C13H13Cl2CuN3OS (space group P-1) | r2SCAN+rVV10 | O quadrupolar coupling constant C_Q (absolute value) 7.21 MHz | highest ν_NQR(O) 1.93 MHz | S-site V_zz -25.2 ×10²¹ V/m² | S-site field-gradient asymmetry parameter 0.68 | S quadrupolar coupling constant C_Q (absolute value) 42.4 MHz | highest ν_NQR(S) 22.7 MHz
Sc2Pt9Bi (space group P4/mmm) | r2SCAN meta-GGA | Bi quadrupolar coupling constant C_Q (absolute value) 140 MHz | highest ν_NQR(Bi) 23.4 MHz
Y4GeSbTe2 (space group P2/m) | r2SCAN+rVV10 | Sb quadrupolar coupling constant C_Q (absolute value) 20.0 MHz | highest ν_NQR(Sb) 5.93 MHz
KCrF6 (space group R-3) | r2SCAN+U | Cr quadrupolar coupling constant C_Q (absolute value) 45.5 MHz | highest ν_NQR(Cr) 22.7 MHz | F-site V_zz 9.62 ×10²¹ V/m² | F-site field-gradient asymmetry parameter 0.46
Mg2Co3Si (space group P6_3/mmc) | r2SCAN meta-GGA | Co quadrupolar coupling constant C_Q (absolute value) 16.2 MHz | highest ν_NQR(Co) 3.27 MHz | Si-site V_zz -4.20 ×10²¹ V/m² | Si-site field-gradient asymmetry parameter 0.00
C9H10N2OS (space group P2_1) | r2SCAN+rVV10 | S quadrupolar coupling constant C_Q (absolute value) 4.95 MHz | highest ν_NQR(S) 2.54 MHz
Tb2Cu(SO4)2(OH)4 (space group P2_1/c) | r2SCAN+U | S quadrupolar coupling constant C_Q (absolute value) 4.30 MHz | highest ν_NQR(S) 2.33 MHz
La2CrAl3 (space group R-3m) | r2SCAN meta-GGA | Cr quadrupolar coupling constant C_Q (absolute value) 2.49 MHz | highest ν_NQR(Cr) 1.24 MHz | Al-site V_zz 1.63 ×10²¹ V/m² | Al-site field-gradient asymmetry parameter 0.89 | Al quadrupolar coupling constant C_Q (absolute value) 5.80 MHz | highest ν_NQR(Al) 1.56 MHz
YScPdCu (space group Amm2) | r2SCAN meta-GGA | Cu quadrupolar coupling constant C_Q (absolute value) 19.9 MHz | highest ν_NQR(Cu) 10.4 MHz
Mg6ZnAl2 (space group P-62m) | r2SCAN meta-GGA | Al quadrupolar coupling constant C_Q (absolute value) 7.49 MHz | highest ν_NQR(Al) 2.25 MHz
CeTiO3Br (space group C2/m) | r2SCAN+U | Br quadrupolar coupling constant C_Q (absolute value) 26.5 MHz | highest ν_NQR(Br) 15.1 MHz
Ca2Rh5ZnSi2 (space group P4/mbm) | r2SCAN meta-GGA | Zn quadrupolar coupling constant C_Q (absolute value) 4.95 MHz | highest ν_NQR(Zn) 1.48 MHz | Si-site V_zz -0.72 ×10²¹ V/m² | Si-site field-gradient asymmetry parameter 0.85
Pd8ZnSb2 (space group C2/m) | r2SCAN meta-GGA | Sb quadrupolar coupling constant C_Q (absolute value) 86.7 MHz | highest ν_NQR(Sb) 25.4 MHz
Sr2CuGa (space group P2_1/m) | r2SCAN meta-GGA | Ga quadrupolar coupling constant C_Q (absolute value) 21.2 MHz | highest ν_NQR(Ga) 12.1 MHz
Ba2Sr4As3F2 (space group I4/mmm) | r2SCAN+rVV10 | Sr quadrupolar coupling constant C_Q (absolute value) 26.6 MHz | highest ν_NQR(Sr) 4.43 MHz | F-site V_zz -1.87 ×10²¹ V/m² | F-site field-gradient asymmetry parameter 0.00
LaNi2Zn (space group Pmmn) | r2SCAN meta-GGA | Ni quadrupolar coupling constant C_Q (absolute value) 21.4 MHz | highest ν_NQR(Ni) 10.8 MHz | Zn-site V_zz 7.33 ×10²¹ V/m² | Zn-site field-gradient asymmetry parameter 0.34 | Zn quadrupolar coupling constant C_Q (absolute value) 21.6 MHz | highest ν_NQR(Zn) 6.35 MHz
Na6NpO6 (space group R-3) | r2SCAN+U | O quadrupolar coupling constant C_Q (absolute value) 1.62 MHz | highest ν_NQR(O) 0.467 MHz
Ca3Mg2Al (space group P4/mmm) | r2SCAN meta-GGA | Al quadrupolar coupling constant C_Q (absolute value) 2.70 MHz | highest ν_NQR(Al) 0.810 MHz
double perovskite La2MnCrO6 | r2SCAN+U | Mn quadrupolar coupling constant C_Q (absolute value) 51.2 MHz | highest ν_NQR(Mn) 15.3 MHz | Cr-site V_zz 2.36 ×10²¹ V/m² | Cr-site field-gradient asymmetry parameter 0.45 | Cr quadrupolar coupling constant C_Q (absolute value) 8.55 MHz | highest ν_NQR(Cr) 4.42 MHz
K3NaTl4Br8 (space group R-3m) | r2SCAN+rVV10 | Na quadrupolar coupling constant C_Q (absolute value) 0.026 MHz | highest ν_NQR(Na) 0.013 MHz
Sc2ZrCo (space group Imm2) | r2SCAN meta-GGA | Co quadrupolar coupling constant C_Q (absolute value) 37.8 MHz | highest ν_NQR(Co) 8.05 MHz
In2CrZr2S6 (space group C2/m) | r2SCAN meta-GGA | Cr quadrupolar coupling constant C_Q (absolute value) 18.6 MHz | highest ν_NQR(Cr) 9.47 MHz | Zr-site V_zz 1.21 ×10²¹ V/m² | Zr-site field-gradient asymmetry parameter 0.46 | Zr quadrupolar coupling constant C_Q (absolute value) 5.13 MHz | highest ν_NQR(Zr) 1.48 MHz
NiZnSn (space group P4/nmm) | r2SCAN meta-GGA | Zn quadrupolar coupling constant C_Q (absolute value) 3.90 MHz | highest ν_NQR(Zn) 1.17 MHz | Sn-site V_zz -10.1 ×10²¹ V/m² | Sn-site field-gradient asymmetry parameter 0.01
Li4AlNbO6 (space group C2) | r2SCAN meta-GGA | Nb quadrupolar coupling constant C_Q (absolute value) 34.9 MHz | highest ν_NQR(Nb) 5.78 MHz